Simulation summary

r2SCAN+rVV10 predicts that a shorted capacitor of wurtzite Al0.67Sc0.33N (0001) between Ti-ended TiN(111) electrodes (8 cation planes thick, ordered alloy with zigzag chains of the rarer cation, rock-salt TiN strained to fit the film, abrupt single-domain model, polarized from bottom to top, with one N vacancy in the layer of cation plane 7 from the bottom, one per 55 Å², neutral cell, planes counted from the interface that the polarization points away from) (remark: not checked against measurements; the electrode is strained by up to 5.6%) has a local band energy relative to EF in cation plane 1, with the defect minus without of -0.04 eV, a local band energy relative to EF in cation plane 2, with the defect minus without of -0.15 eV, a local band energy relative to EF in cation plane 3, with the defect minus without of -0.27 eV, a local band energy relative to EF in cation plane 4, with the defect minus without of -0.42 eV, a local band energy relative to EF in cation plane 5, with the defect minus without of -0.53 eV and a local band energy relative to EF in cation plane 6, with the defect minus without of -0.61 eV.
r2SCAN+rVV10 predicts that an MFM capacitor at V = 0 (film: Pca21 Hf0.5Zr0.5O2 (001), both electrodes: Mo (110)) (8 cation layers thick, ordered cation sublattice, bcc Mo matched to the film's in-plane cell, single-domain model with abrupt interfaces, polarization taken relative to cubic fluorite, polarization pointing upward, one added H between cation layers 2 and 3 from the bottom, 1 H per 79 Å², neutral supercell, layer indices from the interface at the tail of P) (remark: not checked against measurements) has a local band energy relative to EF in cation plane 1, with the defect minus without of -0.13 eV, a local band energy relative to EF in cation plane 2, with the defect minus without of -0.28 eV, a local band energy relative to EF in cation plane 3, with the defect minus without of -0.23 eV, a local band energy relative to EF in cation plane 4, with the defect minus without of -0.20 eV, a local band energy relative to EF in cation plane 5, with the defect minus without of -0.13 eV and a local band energy relative to EF in cation plane 6, with the defect minus without of -0.09 eV.
r2SCAN+rVV10 gives a short-circuited TiC(111)/Hf0.5Zr0.5O2(001)/TiC(111) capacitor with a polar Pca2_1 film and Ti-terminated electrodes (8 cation planes thick, ordered alloy, rock-salt TiC strained to fit the film, abrupt single-domain model, polarization counted from cubic fluorite, polarized from bottom to top, with one O moved from the film's outermost layer into the electrode at the bottom interface, one per 79 Å², neutral cell, planes counted from the interface that the polarization points away from) (remark: not checked against measurements; an electrode reconstructed; the defect may be spread over several sites; the film became distorted at an interface) a local band energy relative to EF in cation plane 1, with the defect minus without of 0.27 eV, a local band energy relative to EF in cation plane 2, with the defect minus without of 0.19 eV, a local band energy relative to EF in cation plane 3, with the defect minus without of 0.23 eV, a local band energy relative to EF in cation plane 4, with the defect minus without of 0.18 eV, a local band energy relative to EF in cation plane 5, with the defect minus without of 0.13 eV and a local band energy relative to EF in cation plane 6, with the defect minus without of 0.07 eV.
r2SCAN+rVV10 predicts that a short-circuited TiN(111)/Hf0.5Zr0.5O2(001)/TiN(111) capacitor with a polar Pca2_1 film and Ti-terminated electrodes (8 cation planes thick, ordered alloy, rock-salt TiN strained to fit the film, abrupt single-domain model, polarization counted from cubic fluorite, polarized from bottom to top, with one added H atom between cation planes 3 and 4 from the bottom, one per 79 Å², neutral cell, planes counted from the interface that the polarization points away from) (remark: not checked against measurements; the film became distorted at an interface) has a local band energy relative to EF in cation plane 1, with the defect minus without of -0.05 eV, a local band energy relative to EF in cation plane 2, with the defect minus without of -0.23 eV, a local band energy relative to EF in cation plane 3, with the defect minus without of -0.34 eV, a local band energy relative to EF in cation plane 4, with the defect minus without of -0.34 eV, a local band energy relative to EF in cation plane 5, with the defect minus without of -0.26 eV and a local band energy relative to EF in cation plane 6, with the defect minus without of -0.13 eV.
r2SCAN+rVV10 predicts that a shorted capacitor of polar (Pca21) HfO2 (001) between Si-ended WSi2(001) electrodes (8 cation planes thick, tetragonal WSi2 strained to fit the film, abrupt single-domain model, polarization counted from cubic fluorite, polarized from bottom to top, with one O moved from the film's outermost layer into the electrode at the top interface, one per 52 Å², neutral cell, planes counted from the interface that the polarization points away from) (remark: not checked against measurements) has a local band energy relative to EF in cation plane 1, with the defect minus without of -0.14 eV, a local band energy relative to EF in cation plane 2, with the defect minus without of -0.27 eV, a local band energy relative to EF in cation plane 3, with the defect minus without of -0.38 eV, a local band energy relative to EF in cation plane 4, with the defect minus without of -0.50 eV, a local band energy relative to EF in cation plane 5, with the defect minus without of -0.59 eV and a local band energy relative to EF in cation plane 6, with the defect minus without of -0.69 eV.